Task: estimate the DFT (LDA) result for MgCdSe₂ (magnesium cadmium selenide) (#141).
Answer: formation energy from the elements -0.9 eV atom⁻¹

Q: What does BEEF-vdW give for MgYAu4 (F-43m)?
A: The formation energy from the elements is -0.4 eV atom⁻¹.

Task: estimate the DFT-PBEsol result for zirconium(IV) nitride (#12).
Answer: formation energy from the elements -1.7 eV atom⁻¹

Q: What does DFT-HSE06 give for GaAl₃Sb₃As (#6) (remark: doubtful: it includes the strain energy of another functional's geometry)?
A: The formation energy from the elements is -0.3 eV atom⁻¹.

Task: estimate the PET-OMat-S (machine-learned potential) result for Li₂MgSnSe₄ (lithium magnesium tin selenide) (#10).
Answer: formation energy from the elements -0.9 eV atom⁻¹

Q: What does DFT-HSE06 give for Ti₂TaSn intermetallic (#225) (remark: doubtful: it includes the strain energy of another functional's geometry)?
A: The formation energy from the elements is -0.2 eV atom⁻¹.

Task: estimate the r2SCAN+D3(BJ) result for tetragonal bismuth chloride oxide.
Answer: formation energy from the elements -1.5 eV atom⁻¹
Measurements on BiOCl (P4/nmm) find a formation enthalpy of -87.7 kcal/mol (298 K).

Task: estimate the DFT-PBEsol result for TiSiC2 (P-4m2).
Answer: formation energy from the elements 0.0 eV atom⁻¹

Task: estimate the OFR2 result for MnRhPtAu (Pmmm) (remark: doubtful: it includes the strain energy of another functional's geometry).
Answer: formation energy from the elements -0.2 eV atom⁻¹

Task: estimate the DFT-PBEsol result for Y₂PtIn intermetallic (#123).
Answer: formation energy from the elements -0.9 eV atom⁻¹

Task: estimate the DFT-r2SCAN result for Pd2AlSn3 (Pn-3m).
Answer: formation energy from the elements -0.4 eV atom⁻¹

Q: What does DFT-PBEsol give for BaNiS3 (P63/mmc)?
A: The formation energy from the elements is -1.0 eV atom⁻¹.

Q: What does PET-OMAD-S (machine-learned potential) give for In₃Sn intermetallic (#59) (remark: doubtful: it relaxed to a cell whose proportions differ from the given one's by over 8%)?
A: The formation energy from the elements is 0.0 eV atom⁻¹.

Q: What does DFT (LDA) give for BaCa₂P₂ (barium calcium phosphide) (#164)?
A: The formation energy from the elements is -1.2 eV atom⁻¹.

Task: estimate the TPSS result for Y₃RuZn₂ intermetallic (#123).
Answer: formation energy from the elements -0.4 eV atom⁻¹

Task: estimate the DFT-PBEsol result for triclinic double perovskite strontium magnesium molybdate.
Answer: formation energy from the elements -2.7 eV atom⁻¹

Q: What does r2SCAN+SOC give for NbW₂Au₃ intermetallic (#123)?
A: The formation energy from the elements is 0.3 eV atom⁻¹.

Q: What does DFT-HSE06 give for Tl₂SbBi (#122) (remark: doubtful: it includes the strain energy of another functional's geometry)?
A: The formation energy from the elements is 0.1 eV atom⁻¹.

Q: What does BLYP give for Pb5SiC2 (R3m)?
A: The formation energy from the elements is 0.8 eV atom⁻¹.

Q: What does DFT-PBEsol give for Fr₂PBr₅ (#107)?
A: The formation energy from the elements is -1.2 eV atom⁻¹.

Task: estimate the MACE-MPA-0 (machine-learned potential) result for TiAuZn₂ intermetallic (#123).
Answer: formation energy from the elements -0.2 eV atom⁻¹

Q: What does MACE-MPA-0 (machine-learned potential) give for In₃V₂NiSe₆ (indium vanadium nickel selenide) (#189)?
A: The formation energy from the elements is -0.4 eV atom⁻¹.

Task: estimate the PET-OMat-S (machine-learned potential) result for BaIrGa2 (R-3m).
Answer: formation energy from the elements -0.5 eV atom⁻¹

Task: estimate the DFT-HSE06 result for Hf₃Ga₅ intermetallic (#47).
Answer: formation energy from the elements -0.5 eV atom⁻¹

Task: estimate the DFT-r2SCAN result for Ca₃S₂Se (#164).
Answer: formation energy from the elements -2.4 eV atom⁻¹

Q: What does DFT-r2SCAN give for YNiZn₄ intermetallic (#160)?
A: The formation energy from the elements is -0.3 eV atom⁻¹.

Task: estimate the MACE-MPA-0 (machine-learned potential) result for W2Ru (Cmmm).
Answer: formation energy from the elements 0.2 eV atom⁻¹

Task: estimate the N12 result for GaAl2N2P (P21).
Answer: formation energy from the elements -0.7 eV atom⁻¹

Q: What does PET-MAD-S 1.6 (machine-learned potential) give for K₄SnGeSe₂Te₂ (#6)?
A: The formation energy from the elements is -0.9 eV atom⁻¹.

Task: estimate the DFT-r2SCAN result for MgBe₃H₄F₄ (#5).
Answer: formation energy from the elements -1.8 eV atom⁻¹

Task: estimate the DFT (LDA) result for LaLuNi₆Cu₄ intermetallic (#191) (remark: doubtful: it includes the strain energy of another functional's geometry).
Answer: formation energy from the elements -0.3 eV atom⁻¹

Task: estimate the DFT-PBEsol result for YSH (#194).
Answer: formation energy from the elements -1.7 eV atom⁻¹